DFT results

Crystal  Functional  Remark  Result
surface reaction Al(CH₃CH(CH₂)CH₃)2(ads) + NiCl₂(ads) → Al(CH₃CH(CH₂)CH₃)2Cl(ads) + NiCl(ads) on Al/Ni-terminated NiAl(110)  harmonic transition-state theory on optB88-vdW//rev-vdW-DF2  the same calculation in rev-vdW-DF2 missed its lab check on barriers; the saddle has no imaginary mode on a rigid slab  log10 of the forward reaction rate per site in s⁻¹ at unit coverages and 200 °C 7.9; log10 of the forward reaction rate per site in s⁻¹ at unit coverages and 300 °C 8.7; log10 of the forward reaction rate per site in s⁻¹ at unit coverages and 400 °C 9.2; log₁₀(k_−1/s⁻¹), reverse step, per site with θ = 1 for each reacting adsorbate, T = 300 °C 8.6
decomposition of adsorbed cyclo[CH₂CH₂CH₂CH₂CH₂CH₂CHCH] to adsorbed cyclo[CH₂CH₂CH₂CHCH₂CH₂CHCH] and adsorbed H on Si-terminated IrSi(011) (cell axes b < a < c)  harmonic transition-state theory on rev-vdW-DF2  this method missed its lab check on barriers  log₁₀ of the forward rate constant kf (s⁻¹) at 200 °C -5.1; log₁₀ of the forward rate constant kf (s⁻¹) at 300 °C -2.0; log₁₀ of the forward rate constant kf (s⁻¹) at 400 °C 0.2; log₁₀(k_−1/s⁻¹), reverse step, per site with θ = 1 for each reacting adsorbate, T = 300 °C -4.7; base-10 logarithm of the reactive sticking coefficient at 300 °C -8.3
reaction MoH2Cp2* + H* → MoH2(Cp)* + CpH* on Mo(321)  harmonic transition-state theory on r2SCAN+rVV10//rev-vdW-DF2  the same calculation in rev-vdW-DF2 missed its lab check on barriers; only an estimate, as no saddle converged  log10 of the forward reaction rate per site in s⁻¹ at unit coverages and 200 °C -6.6; log10 of the forward reaction rate per site in s⁻¹ at unit coverages and 300 °C -3.3; log10 of the forward reaction rate per site in s⁻¹ at unit coverages and 400 °C -1.0; log₁₀(k_−1/s⁻¹), reverse step, per site with θ = 1 for each reacting adsorbate, T = 300 °C -8.0
CNH* → CN* + H* on the Si-terminated tetragonal MoSi₂(112) surface  harmonic transition-state theory on r2SCAN+rVV10//rev-vdW-DF2  the same calculation in rev-vdW-DF2 missed its lab check on barriers  log₁₀ of the forward rate constant kf (s⁻¹) at 200 °C 2.2; log₁₀ of the forward rate constant kf (s⁻¹) at 300 °C 4.4; log₁₀ of the forward rate constant kf (s⁻¹) at 400 °C 5.9; log₁₀(k_−1/s⁻¹), reverse step, per site with θ = 1 for each reacting adsorbate, T = 300 °C -0.3
the reaction CH2CCHC* → CH2C* + CHC* on Si-terminated PtSi(011) (axes b < a < c)  harmonic transition-state theory on optB88-vdW//rev-vdW-DF2  the same calculation in rev-vdW-DF2 missed its lab check on barriers  log₁₀ of the forward rate constant kf (s⁻¹) at 200 °C -2.4; log₁₀ of the forward rate constant kf (s⁻¹) at 300 °C 0.6; log₁₀ of the forward rate constant kf (s⁻¹) at 400 °C 2.7
reaction Ni(Cp)* → Ni* + (Cp)* on Ni-terminated δ-Ni2Si(100) (axes b < a < c)  harmonic transition-state theory on rev-vdW-DF2  this method missed its lab check on barriers; the saddle has no imaginary mode on a rigid slab  log₁₀ of the forward rate constant kf (s⁻¹) at 200 °C 6.6; log₁₀ of the forward rate constant kf (s⁻¹) at 300 °C 7.8; log₁₀ of the forward rate constant kf (s⁻¹) at 400 °C 8.6; log₁₀(k_−1/s⁻¹), reverse step, per site with θ = 1 for each reacting adsorbate, T = 300 °C 10.2
the reaction N2O* → N2* + O* on Cu(111)  harmonic transition-state theory on r2SCAN+rVV10//rev-vdW-DF2  the same calculation in rev-vdW-DF2 missed its lab check on barriers; the saddle is mainly another motion than the bond's breaking  log₁₀ of the forward rate constant kf (s⁻¹) at 200 °C 9.8; log₁₀ of the forward rate constant kf (s⁻¹) at 300 °C 10.0; log₁₀ of the forward rate constant kf (s⁻¹) at 400 °C 10.1; log₁₀(k_−1/s⁻¹), reverse step, per site with θ = 1 for each reacting adsorbate, T = 300 °C -11.1; base-10 logarithm of the reactive sticking coefficient at 300 °C -2.3
(CH₃)₃CNH₂* decomposition to (CH₃)₃CNH* + H* over Mo/N-terminated β-Mo₂N(001)  harmonic transition-state theory on RPBE//rev-vdW-DF2  -  log₁₀ of the forward rate constant kf (s⁻¹) at 200 °C 1.6; log₁₀ of the forward rate constant kf (s⁻¹) at 300 °C 3.5; log₁₀ of the forward rate constant kf (s⁻¹) at 400 °C 4.9; log₁₀(k_−1/s⁻¹), reverse step, per site with θ = 1 for each reacting adsorbate, T = 300 °C 4.1; base-10 logarithm of the reactive sticking coefficient at 300 °C -10.3